| compound | space group | case | method | remark | result | experiment |
|---|---|---|---|---|---|---|
| PbHgSSe | Pmm2 | - | PBEsol | doubtful: the gap is so narrow that the bands may be inverted | conduction-band effective mass 0.24 m₀ | - |
| Ge1 Mo1 Si3 W1 | Amm2 | - | PW91 | doubtful | D(E) averaged from about 0.2 eV below to about 0.2 eV above E_F 0.116 states/eV per atom | - |
| Al1 Se6 Sr2 Ta1 | C2/m | - | MACE-MPA-0 (machine-learned potential) | - | volume 26 Å³ per atom | - |
| cubic barium zirconium oxide | - | -0.8% [110] uniaxial strain | PBEsol | - | density 6.264 g/cm³; avg. NN distance r_NN 2.261 Å; minimum first-shell distance around Zr 2.090 Å; longest Zr bond length in the first coordination shell 2.098 Å; ⟨ε_⊥⟩ 0.210 % | unstrained BaZrO3 (cubic, Pm-3m): density = 6.26 g/cm³ (theoretical (X-ray) density) |